First-principles data

Ca5Bi2O2 (P4/mmm) was studied in HSE06, where its a-axis lattice constant equals 4.789 angstrom, its lattice parameter c equals 9.517 angstrom, its theoretical density equals 4.947 g cm⁻³, its ⟨d_NN⟩ equals 2.563 angstrom, its shortest bond length from Ca to its first coordination sphere equals 2.261 angstrom and its maximum distance from Ca to its first-shell neighbors equals 2.424 angstrom. ordered AlP0.2As0.8 (#166) was studied in r2SCAN, where its a-axis lattice constant equals 3.676 angstrom, its lattice parameter c equals 45.47 angstrom, its theoretical density equals 4.359 g cm⁻³, its ⟨d_NN⟩ equals 2.593 angstrom, its shortest bond length from As to its first coordination sphere equals 2.608 angstrom and its maximum distance from As to its first-shell neighbors equals 2.641 angstrom. NaTiSe4 (#14) (+2% biaxial strain in the (010) plane) was studied in HSE06, where its a-axis lattice constant equals 13.31 angstrom, its lattice parameter b equals 7.276 angstrom, its lattice parameter c equals 13.36 angstrom, its theoretical density equals 4.142 g cm⁻³, its ⟨d_NN⟩ equals 2.483 angstrom and its shortest bond length from Na to its first coordination sphere equals 2.995 angstrom. Within PBEsol, ordered AgSn0.5Ge0.5Te2 (#42) is found to have an a-axis lattice constant of 8.637 angstrom, a lattice parameter b of 10.18 angstrom, a lattice parameter c of 11.41 angstrom, a theoretical density of 6.076 g cm⁻³ and a ⟨d_NN⟩ of 2.697 angstrom. HfFe2Al (#225) was studied in PBEsol, where its a-axis lattice constant equals 5.944 angstrom, its theoretical density equals 10.03 g cm⁻³ and its ⟨d_NN⟩ equals 2.574 angstrom. Pb2Sn2MgS5 (#160) (at 4 GPa) was studied in r2SCAN, where its a-axis lattice constant equals 3.977 angstrom, its lattice parameter c equals 49.66 angstrom, its theoretical density equals 6.125 g cm⁻³, its ⟨d_NN⟩ equals 2.792 angstrom, its shortest bond length from S to its first coordination sphere equals 2.645 angstrom and its maximum distance from S to its first-shell neighbors equals 2.943 angstrom. Cu2In2S3Te (C2) (at 3 GPa) was studied in HSE06, where its a-axis lattice constant equals 12.68 angstrom, its lattice parameter b equals 5.653 angstrom, its lattice parameter c equals 5.629 angstrom, its theoretical density equals 5.337 g cm⁻³, its ⟨d_NN⟩ equals 2.378 angstrom and its shortest bond length from In to its first coordination sphere equals 2.462 angstrom. Within r2SCAN, ordered Cu2Zn0.5Cd0.5O4 (#216) is found to have an a-axis lattice constant of 8.447 angstrom, a theoretical density of 6.170 g cm⁻³ and a ⟨d_NN⟩ of 1.988 angstrom.